Computed values

[B2GP-PLYP-D3(BJ)//ωB97X-D3(BJ)] gas-phase dissociative electron attachment e⁻ + Hf(OMe)4(OH2) → Hf(OMe)4⁻ + H2O (remark: not checked against measurements): thermochemical threshold energy at 0 K = 1.24 eV
[CCSD(T)//ωB97X-D3(BJ)] dissociative electron attachment to gas-phase GeCl3(OH) forming OH⁻ and GeCl3 (remark: not checked against measurements): thermochemical threshold energy at 0 K = 2.50 eV
[CCSD(T)//ωB97X-D3(BJ)] the gas-phase dissociative electron attachment e⁻ + TaO(OH)3 → Ta(OH)3 + O⁻ (remark: not checked against measurements): thermochemical threshold energy at 0 K = 6.65 eV
[r²SCAN-D4//ωB97X-D3(BJ)] gas-phase dissociative electron attachment e⁻ + SnMe(OH) → Sn(OH)⁻ + CH3 (remark: not checked against measurements): thermochemical threshold energy at 0 K = 1.31 eV
[B2GP-PLYP-D3(BJ)//ωB97X-D3(BJ)] the gas-phase dissociative ionization e⁻ + GaCl2Br → GaCl2 + Br⁺ + 2 e⁻ (remark: not checked against measurements): thermochemical threshold energy at 0 K = 15.22 eV
[ωB97M-V//ωB97X-D3(BJ)] gas-phase dissociative ionization e⁻ + thd → (CH3)3CCCHC(O)C(CH3)3 + O⁺ + 2 e⁻, parent molecule: the neutral radical of the 2,2,6,6-tetramethyl-3,5-heptanedionato ligand (remark: not checked against measurements): thermochemical threshold energy at 0 K = 19.19 eV
[CCSD(T)//ωB97X-D3(BJ)] gas-phase dissociative ionization e⁻ + Te(iPr)2 → Te(iPr)⁺ + iPr + 2 e⁻ (remark: not checked against measurements): thermochemical threshold energy at 0 K = 10.19 eV
[PBE0-D3(BJ)//ωB97X-D3(BJ)] gas-phase dissociative ionization e⁻ + Si(GeH3)(OMe)3 → Si(GeH3)(OMe)2⁺ + OCH3 + 2 e⁻ (remark: not checked against measurements): thermochemical threshold energy at 0 K = 10.79 eV
[PBE0-D3(BJ)//ωB97X-D3(BJ)] dissociative electron attachment to gas-phase Co(SiCl3)(CO)2 forming SiCl3⁻ and Co(CO)2 (remark: not checked against measurements; the double hybrid and the other functionals disagree; a ground state's spin is unsure): thermochemical threshold energy at 0 K = -0.63 eV
[B2GP-PLYP-D3(BJ)//ωB97X-D3(BJ)] the gas-phase dissociative electron attachment e⁻ + MoCl3(OMe) → MoCl3⁻ + OCH3 (remark: not checked against measurements): thermochemical threshold energy at 0 K = 1.04 eV
[PBE0-D3(BJ)//ωB97X-D3(BJ)] the gas-phase ion-pair formation e⁻ + GeF4(PMe3) → GeF4⁻ + PMe3⁺ + e⁻ (remark: not checked against measurements): thermochemical threshold energy at 0 K = 7.03 eV
[ωB97M-V//ωB97X-D3(BJ)] the gas-phase dissociative electron attachment e⁻ + Et2S → CH3CH2S + C2H5⁻, parent molecule: diethyl sulfide (remark: not checked against measurements): thermochemical threshold energy at 0 K = 3.29 eV